Simulation summary

Q: What does transition-state theory on rev-vdW-DF2//r2SCAN+rVV10 give for the reaction [C5H7O2]* + HfCp2Me2 → Me* + [C5H7O2]Hf(C5H5)2Me (HfCp2Me2 = bis(cyclopentadienyl)dimethylhafnium) at a full inhibitor layer of acetylacetone (enol) (bound by Hacac + NH2* → C5H7O2* + NH3; 3.4 per nm²), less one molecule per cell, on a-Si$_3$N$_4$ with 4.3 NH$_2$/nm² and 4.3 NH/nm² (1.16 nm² supercell, gas pressure 10 Pa) (remark: not checked against measurements; from a constrained structure, not a true saddle; its edge-sharing tetrahedra may be unusually reactive; one patch of a glass that a learned potential made; the slab has a lower form; with estimated vibrations)?
A: The log10 of the surface reaction rate constant relative to the adsorbed state, k in s⁻¹, T = 250 °C is -30.8.

Task: estimate the transition-state theory on rev-vdW-DF2//r2SCAN+rVV10 result for the reaction Ru(tmm)(CO)3 → Ru(tmm)(CO)2* + CO* (Ru(tmm)(CO)3 = tricarbonyl(trimethylenemethane)ruthenium) at a full inhibitor layer of CF3COOH (bound by CF3COOH → C2O2F3* + ½ H2; 6.1 per nm²) on clean Cu(111) surface (1.48 nm² supercell, gas pressure 10 Pa) (remark: not checked against measurements; a surface atom is drawn up, over an unknown barrier; an unconfirmed saddle; with estimated vibrations).
Answer: log10 of the surface reaction rate constant relative to the adsorbed state, k in s⁻¹, T = 250 °C -6.1

Q: What does transition-state theory on rev-vdW-DF2//r2SCAN+rVV10 give for the reaction HfCp(OMe)3 → Hf(C5H5)(OMe)2* + OMe* (HfCp(OMe)3 = (cyclopentadienyl)trimethoxohafnium) at a full inhibitor layer of acetic acid (bound by AcOH → C2H3O2* + ½ H2; 7.6 per nm²), less one molecule per cell, on clean Ru(0001) surface (1.57 nm² supercell, gas pressure 10 Pa) (remark: not checked against measurements; an unconfirmed saddle; the inhibitors move aside, over an unknown barrier; with estimated vibrations)?
A: The log10 of the surface reaction rate constant relative to the adsorbed state, k in s⁻¹, T = 250 °C is -10.3.

Task: estimate the transition-state theory on rev-vdW-DF2//r2SCAN+rVV10 result for the reaction O-H* + HfCp2Me2 → O-Hf(C5H5)2Me* + CH4 (HfCp2Me2 = bis(cyclopentadienyl)dimethylhafnium) at a full inhibitor layer of trimethoxy(propyl)silane (bound by Si(nPr)(OMe)3 + H* → SiC5H13O2* + CH4O; 2.8 per nm²) on amorphous SiO2 with 4.1 OH per nm² (1.45 nm² cell, gas at 10 Pa) (remark: not checked against measurements; from a constrained structure, not a true saddle; one patch of a glass that a learned potential made; the slab has a lower form; with estimated vibrations).
Answer: log10 of the surface reaction rate constant relative to the adsorbed state, k in s⁻¹, T = 250 °C -35.0